Simulation summary

Within r²SCAN+rVV10, SiMe3(NMe2) adsorbed on Si(111), with one Cl on each top Si atom (coverage 0.87 per nm², intact) is found to have a minimum non-bonding separation of adsorbate N from surface Cl of 3.05 Å and a largest Δr(Si–C) upon adsorption of -0.010 Å.